Computed values

Task: estimate the rev-vdW-DF2 result for the reaction Ir(acac)(CO)2(g) + 2 AlCl3(g) + 2 H2(g) → IrAl(s) + Al(acac)Cl2(g) + 2 CO(g) + 4 HCl(g) (acac: acetylacetonate) (remark: this method missed its lab check, putting depositions too far uphill).
Answer: ΔEel for the reaction 1.02 eV, Gibbs reaction energy at 200 °C, all gases at 1 bar each -0.34 eV, Gibbs reaction energy at 300 °C, all gases at 1 bar each -0.61 eV and Gibbs reaction energy at 400 °C, all gases at 1 bar each -0.88 eV

Task: estimate the hybrid DFT (HSE06) result for monoclinic (P21/c) Hf0.5Zr0.5O2 with Ga on 18.8% of the cation sites and compensating vacancies on 4.69% of the O sites (stress-free, one quasi-random Hf13Zr13Ga6O61 cell) (remark: not checked against measurements).
Answer: smallest pseudocubic lattice constant 5.118 angstrom, bpc (apc ≤ bpc ≤ cpc) 5.122 angstrom and longest edge of the pseudocubic cell 5.303 angstrom

Task: estimate the LAK result for TiRh3 (Pm-3m) (at the r2SCAN equilibrium geometry).
Answer: average Fermi velocity 5.71 ×10⁵ m/s

Task: estimate the B2GP-PLYP-D3(BJ)//ωB97X-D3(BJ) result for the gas-phase EI fragmentation WS2 + e⁻ → [WS]⁺ + S + 2e⁻ (remark: not checked against measurements; a ground state's spin is unsure; spin-contaminated).
Answer: minimum energy thermochemically required for the reaction at 0 K 12.88 eV

Q: What does harmonic transition-state theory on r2SCAN+rVV10//rev-vdW-DF2 give for the reaction Mo(N(CH3)2)4* + H* → Mo(N(CH3)2)3* + HN(CH3)2* on Mo/N-terminated β-Mo2N(001) (remark: the same calculation in rev-vdW-DF2 missed its lab check on barriers; may include the slab's own magnetism; a lower path, on which other bonds change too, may exist)?
A: The log10 of the forward rate constant in s⁻¹ at 200 °C, per site at unit coverages is -1.0, the log10 of the forward rate constant in s⁻¹ at 300 °C, per site at unit coverages is 1.6, the log10 of the forward rate constant in s⁻¹ at 400 °C, per site at unit coverages is 3.4 and the 300 °C reverse rate constant per site at unit coverages, log10(k/s⁻¹) is -6.9.

Q: What does r2SCAN+rVV10 give for an anatase TiO2 supercell of 8 formula units with 2 Ti replaced by Lu and 1 O vacancy (lowest in energy of the arrangements tried, cell shape and volume relaxed, space group P1, parent anatase cell axes with a ≤ b) (remark: not checked against measurements; the anatase cell is probably only metastable; the anatase cell is partly reconstructed; an anion lies between two sites, so this means little; includes local shifts around the defects)?
A: The site-averaged Ti polar displacement δa is 0.052 angstrom, the b component of the average Ti polar displacement is 0.002 angstrom, the mean polar off-centring of titanium along the c axis is 0.049 angstrom and the ionic polarisation (point-charge model, formal valences) is 13.9 μC cm⁻².

Q: What does transition-state theory on r2SCAN+rVV10 give for the reaction B-O + HF → B-F + H-O of one molecule with one B-O bond in BSG dielectric containing four boron atoms per 15 silicon atoms (represented by Si30B8O72) (one site chosen for a low-lying TS, bond length 1.37 Å, attacked B neighbors: 3 O, leaving O neighbors: 1 B + 1 Si, B–O–Si angle: 124°) (remark: not checked against measurements; the glass is a bond-switching model; no tunnelling or back reaction)?
A: The log10 of the pre-exponential factor in s⁻¹ at 900 °C, including the zero-point contribution is 12.5.

Task: estimate the r2SCAN+rVV10 on rescaled r2SCAN geometries result for C bound to the Al vacancy in Ni2Al3 (P-3m1) (lowest in energy of the symmetry-distinct Al sites) (remark: not checked against measurements).
Answer: common logarithm of the vacancy content per matrix atom that puts half of the C in C–vacancy complexes at 100 °C -24.6, common logarithm of the vacancy content per matrix atom that puts half of the C in C–vacancy complexes at 400 °C -14.1 and common logarithm of the vacancy content per matrix atom that puts half of the C in C–vacancy complexes at 800 °C -9.3

Task: estimate the r2SCAN+rVV10 result for a surface Hf atom (bonded to 6 O, and to N of the adsorbate; 1.3 Å below the adsorbate-free surface's top heavy atom) beside intact adsorbed pyridine on clean (-111) face of HfO2 in the monoclinic phase (coverage 0.76 × 10¹⁴ cm⁻²).
Answer: d_min(Hf–O) 2.07 angstrom, d_max(Hf–O) 2.21 angstrom and distance from surface Hf to the bonded N atom of the adsorbate 2.37 angstrom

Task: estimate the LAK on r2SCAN geometries result for an O atom (bonded to 1 In and 3 Zn; 2.87 Å from the defect) at interstitial H (charge -1; as a hydroxyl; nearest metals Zn at 2.4 Å, Zn at 2.4 Å, Zn at 2.6 Å, Zn at 2.8 Å and Zn at 2.9 Å) in amorphous oxide of In and Zn in the atomic ratio 1:5 (remark: such values missed their lab check; a learned potential made the glass; it may ionize in a larger cell; metals trap two of the electrons, and in HSE06 such forms are almost never as stable as charge +1; includes a lasting rearrangement of the glass).
Answer: ¹⁷O quadrupolar coupling constant C_Q -2.32 MHz

Q: What does HISS give for a missing O atom (VO) in hafnon (HfSiO4) (total spin moment of 0 μB in the -2 charge state and 1 μB in the -3 charge state) (remark: the spin is unsure; a lower electronic state was found; such values missed their lab check)?
A: The E_opt (vertical), electron photoionization to the conduction band from charge -3 is 1.65 eV and the vertical transition energy for radiative hole capture, initial charge state -3 is 6.56 eV.

Q: What does DD-PBE0 give for Cl_O in amorphous In-Ga-Zn-O (In:Ga:Zn = 2:3:1) (on the O site with neighbors Ga (1.88 Å), Ga (2.02 Å), Zn (2.12 Å) and In (2.22 Å) in the pristine host) (remark: a learned potential made the glass; not checked against measurements; one site in one model)?
A: The (+1/−1) transition level below the conduction band is -0.18 eV.

Task: estimate the RPBE-D3//r2SCAN+rVV10 result for pyrrole adsorbed on 4H-SiC(0001), with one OH on each top Si atom (non-dissociative adsorption, θ = 1.02 nm⁻²) (remark: not checked against measurements; an idealized termination).
Answer: adsorption energy (negative if bound) -0.40 eV

Task: estimate the detailed balance with unit sticking on RPBE//rev-vdW-DF2 result for TaF5(ads) on nitrogen-terminated ε-TaN(10-11) (remark: the same calculation in rev-vdW-DF2 missed its lab check on binding energies; some starts fell apart, so it may be short-lived).
Answer: common logarithm of the desorption rate coefficient k_des in s⁻¹ at 200 °C -2.8, common logarithm of the desorption rate coefficient k_des in s⁻¹ at 300 °C 0.8 and common logarithm of the desorption rate coefficient k_des in s⁻¹ at 400 °C 3.3

Task: estimate the DFT (r2SCAN) result for a C–Ge defect pair (CO–GeSi) in alpha-quartz SiO2 (P3_221) (charge 0, C1 symmetry, local vibrational mode: the only one, an asymmetric Si-C-Ge stretch, in a phonon gap) (remark: its lab check passed, but had no case like this).
Answer: vibrational frequency in the harmonic approximation 1029 cm^-1 and harmonic frequency with ¹³C substituted for ¹²C at the defect C atom 1000 cm^-1

Task: estimate the transition-state theory on ωB97M-V//r2SCAN+rVV10 result for the reaction Hf(NEtMe)4 → Hf(NEtMe)3* + NEtMe* (Hf(NEtMe)4 = tetrakis(ethylmethylamido)hafnium) on a-Ta2O5 with an OH site density of 4.7 sites/nm² (cell footprint 1.27 nm², gas pressure set to 10 Pa) (remark: r2SCAN+rVV10 missed its lab check on sticking probabilities; crowded by its periodic images; one patch of a glass that a learned potential made; other bonds change too; the slab has a lower form; with estimated vibrations).
Answer: log10 of the rate constant from the adsorbed state in s⁻¹ at 250 °C 5.5

Task: estimate the DFT (LDA) result for wz-AlN with a cation-site B concentration of 4.17% ((0001)-oriented film at +2% epitaxial strain, biaxial, one Al46B2N48 special quasirandom structure, uniform switching through the hexagonal layered (h-BN-type) phase) (remark: not checked against measurements).
Answer: ferroelectric switching energy barrier 268.7 meV per formula unit and energy difference between the reversed and initial states at fixed dopant positions 0.0 meV per formula unit

Q: What does r2SCAN-D4/SMD//B3LYP-D4 give for the aqueous cleavage of the Si-Br bond of Si(SiH3)3-Br (a cluster model of silicon after a halogen's etch) by water (helped by NH3) (3 further explicit waters, etchant at 1 mol/L, direct path with no adduct) (remark: this method missed its lab check; the change with temperature is unreliable; rough, as its top isn't a saddle)?
A: The log10 of the Eyring rate constant per bond (s⁻¹) at 80 °C and 1 M etchant is 6.7.

Q: What does r2SCAN+rVV10 give for BEt3 adsorbed on bare Cu(111) (coverage 1.14 per nm², intact)?
A: The smallest interatomic distance between non-bonded adsorbate H and surface Cu atoms is 2.43 angstrom and the largest change in C–H bond distance upon adsorption is 0.010 angstrom.

Task: estimate the PBEsol on r2SCAN geometries result for aluminum interstitial in methylated silica glass (SiCOH) with two methyls per three silicon atoms (defect charge +1, ensemble average over cells) (remark: not checked against measurements; the glass is a bond-switching model; charge or spin leaves the guest in some cells; a lower path may be missing).
Answer: barrier to diffuse 10 Å from its lowest-energy site 3.12 eV

Q: What does harmonic transition-state theory on r2SCAN+rVV10//rev-vdW-DF2 give for the reaction H2* → 2 H* on Ir(111) precovered with 23.3 B per nm² (1.03 nm² cell) (remark: the same calculation in rev-vdW-DF2 missed its lab check on clean surfaces' barriers; the search may have missed a lower arrangement of the layer)?
A: The log10 of the forward rate constant in s⁻¹ at 200 °C is 7.4, the log10 of the forward rate constant in s⁻¹ at 300 °C is 7.9, the log10 of the forward rate constant in s⁻¹ at 400 °C is 8.2, the 300 °C reverse rate constant per site at unit coverages, log10(k/s⁻¹) is 0.6 and the log10 of the reactive uptake coefficient per gas-surface collision at T = 300 °C is -3.5.

Task: estimate the r2SCAN on HSE06 geometries result for a B–vacancy defect pair (BSi–VSi) in zincblende Si0.5Ge0.5 (F-43m) (an ordered alloy, charge -1, spin 1, about Cs symmetry, nucleus: Si with 4 Ge at 2.40 to 2.43 Å, 5.74 Å from the atom with the most spin, mean of 2 alike).
Answer: atomic spin population (Voronoi partitioning) 0.057 electrons

Q: What does BEEF-vdW on rescaled rev-vdW-DF2 geometries give for Ag in place of one Si atom 1.4 Å below the Si-terminated MnP-type RhSi(011) surface (axes b < a < c, Ag relaxes off the site) (remark: the same calculation in rev-vdW-DF2 missed its lab check on pure metals)?
A: The ΔE_sub (Ag from Ag(s), Si to Si(s)) is 2.43 eV and the solute segregation energy (zero at the corresponding site 4.2 Å deep, negative where this site is more stable) is -0.99 eV.

Q: What does r2SCAN on r2SCAN+rVV10 geometries give for the reaction Hf-N + NH3 → Hf-NH2 + H-N of one molecule with one Hf-N bond in amorphous Hf2Si2O5N2 (mean over 3 typical bonds) (remark: the same calculation in r2SCAN+rVV10 missed its lab check on reaction energies; a learned potential made the glass; the search is unsure in glasses with a metal; at some sites the attacked bond doesn't fully break; at some sites it includes a lasting rearrangement of the glass)?
A: The reaction energy ΔE referenced to the isolated molecule and the bare glass, negative if favorable is 0.70 eV.

Task: estimate the DFT (r2SCAN) result for Cu diffusion via vacancies in MoSi2 (I4/mmm) (on the Si sublattice, in a pair with one Si vacancy).
Answer: Bader charge of Cu in the lowest-energy configuration -0.13 e, local magnetic moment on Cu in the most stable configuration 0.0 Bohr magnetons, relaxation volume in the lowest-energy state -0.9 Å3, d_min(Cu-Si) in the lowest-energy configuration 2.44 angstrom and d_min(Cu-Mo) in the lowest-energy configuration 2.66 angstrom

Task: estimate the B2GP-PLYP-D3(BJ)//ωB97X-D3(BJ) result for the gas-phase dissociative ionization e⁻ + n-C3F7OCH3 → CF3CF2CF2OCH2 + H⁺ + 2 e⁻ (parent molecule: heptafluoropropyl methyl ether) (remark: this method's mean absolute error is over its lab check's limit).
Answer: minimum energy thermochemically required for the reaction at 0 K 17.78 eV

Q: What does scalar-relativistic r2SCAN give for the Ni–Br pair (neutral atoms, isolated) (energetically most favorable electronic state identified)?
A: The HOMO energy at 0.6 Å is -2.31 eV, the HOMO energy at 0.7 Å is -2.21 eV, the HOMO energy at 0.8 Å is -4.72 eV, the HOMO energy at 0.9 Å is -5.52 eV, the HOMO energy at 1 Å is -6.19 eV and the HOMO energy at 1.1 Å is -5.96 eV.

Q: What does transition-state theory on rev-vdW-DF2//r2SCAN+rVV10 give for the reaction MoCl5 → MoCl4* + Cl* at a full inhibitor layer of (dimethylamino)trimethylsilane (bound by SiMe3(NMe2) + H* → SiC3H9* + C2H7N; 3.0 per nm²), less one molecule per cell, on hydroxylated monoclinic ZrO2(-111), with 4.5 bridging OH per nm² (1.33 nm² cell, gas at 10 Pa) (remark: not checked against measurements; other bonds change too; the product can fall back, so it assumes a further step that takes 1 s; with estimated vibrations)?
A: The log10 of net reaction events per site per second at 250 °C, disregarding competing reactions is -1.0, the log10 of net reaction events per site per second at 400 °C, disregarding competing reactions is -2.8 and the log10 of net reaction events per site per second at 550 °C, disregarding competing reactions is -4.8.

Task: estimate the ωB97M-V//ωB97X-D3(BJ) result for the gas-phase DEA reaction MoO2Cl2 + e⁻ → MoOCl2⁻ + O (remark: not checked against measurements; unsure, as CCSD(T) disagrees).
Answer: minimum energy thermochemically required for the reaction at 0 K 3.54 eV

Task: estimate the hybrid DFT (HSE06) result for an O vacancy in a stack of orthorhombic Hf0.5Zr0.5O2 sandwiched between TiN(111) electrodes with an O excess of 5.6 nm⁻² (1.3 Å from the outermost atomic plane of the electrode at interface 2, coordinated by 3 Ti and 1 Zr, 6.3×10¹³ cm⁻²) (remark: one site in one model; run without spin; not checked against measurements).
Answer: formation energy with EF at the electrode Fermi level, relative to O2 molecules 5.44 eV, scavenging energy for moving this site's O to an interstitial site inside the electrode (negative = favourable) 6.52 eV, O scavenging energy with this site's O substituting at an already empty N site in the electrode (negative = energy gain) 0.99 eV and energy change on moving this site's O atom to the closer interface (negative if energetically favorable) 1.59 eV

Q: What does hybrid DFT (HSE06) give for ZrO2 with the monoclinic P21/c structure, Sr acceptors on 3.12% of the cation sublattice, O-site vacancies (1.56%) providing charge compensation (zero stress, one Zr31SrO63 special quasirandom structure (SQS))?
A: The ⟨ε^S⟩, static relative permittivity is 19.5, the lowest principal low-frequency permittivity at constant strain, electronic plus ionic is 16.6, the intermediate principal component of the static permittivity tensor (clamped) is 20.3 and the largest principal static dielectric constant at fixed strain is 21.5.

Task: estimate the DFT (LDA) result for polar orthorhombic (Pca21) HfO2 with Lu on 12.5% of the cation sites and Nb on 12.5% of the cation sites (stress-free, one quasi-random Hf24Lu4Nb4O64 cell, single domain, axis 1 the long one and 3 along the polarization as counted from fluorite) (remark: not checked against measurements).
Answer: d33 -2.6 pm/V, d31 -2.0 pm/V, d32 -1.8 pm/V, d15 -2.1 pm/V, d24 8.6 pm/V and effective d33,f of a film clamped by its substrate, along c -3.95 pm/V